Calculated properties

Al<sub>5</sub>NiSc<sub>3</sub> (space group P-62m); DFT (r2SCAN); λ<sub>dip</sub> (reflectance): 430 nm; reflectance at the dip minimum: 44 %
PtHf<sub>2</sub> (space group I4/mmm); DFT (r2SCAN); λ<sub>dip</sub> (reflectance): 460 nm; reflectance at the dip minimum: 50 %
LaAuZn11 (space group C2/m); DFT (r2SCAN); λ<sub>dip</sub> (reflectance): 670 nm; reflectance at the dip minimum: 67 %
IrTi<sub>3</sub> (space group Immm); DFT (r2SCAN); λ<sub>dip</sub> (reflectance): 400 nm; reflectance at the dip minimum: 47 %
Zn<sub>6</sub>Cu<sub>5</sub>Ni (space group Immm); DFT (r2SCAN); λ<sub>dip</sub> (reflectance): 440 nm; reflectance at the dip minimum: 31 %
Ta2CSe2 (space group P-3m1); r2SCAN+rVV10; λ<sub>dip</sub> (reflectance): 490 nm; reflectance at the dip minimum: 31 %
CuTe2 (space group Pnnm); r2SCAN+rVV10; λ<sub>dip</sub> (reflectance): 400 nm; reflectance at the dip minimum: 32 %
CuPdSrAs<sub>2</sub> (space group P4/nmm); DFT (r2SCAN); λ<sub>dip</sub> (reflectance): 450 nm; reflectance at the dip minimum: 25 %
NbTi<sub>3</sub> (space group I4/mmm); DFT (r2SCAN); λ<sub>dip</sub> (reflectance): 460 nm; reflectance at the dip minimum: 51 %
Au<sub>4</sub>AgMg<sub>2</sub>La (space group R-3m); DFT (r2SCAN); λ<sub>dip</sub> (reflectance): 440 nm; reflectance at the dip minimum: 58 %
TiCrB2 (space group Amm2); DFT (r2SCAN); λ<sub>dip</sub> (reflectance): 520 nm; reflectance at the dip minimum: 45 %
In<sub>3</sub>Ir<sub>2</sub>MgCa<sub>2</sub> (space group Cm); DFT (r2SCAN); λ<sub>dip</sub> (reflectance): 440 nm; reflectance at the dip minimum: 47 %
Zn<sub>3</sub>AuMg<sub>2</sub> (space group Fmmm); DFT (r2SCAN); λ<sub>dip</sub> (reflectance): 620 nm; reflectance at the dip minimum: 65 %
Ga<sub>4</sub>Cu<sub>3</sub>Y (space group P4/mmm); DFT (r2SCAN); λ<sub>dip</sub> (reflectance): 560 nm; reflectance at the dip minimum: 56 %
CoGe<sub>4</sub> (space group I4/mmm); DFT (r2SCAN); λ<sub>dip</sub> (reflectance): 630 nm; reflectance at the dip minimum: 51 %
SnNiLa (space group P-62m); DFT (r2SCAN); λ<sub>dip</sub> (reflectance): 610 nm; reflectance at the dip minimum: 50 %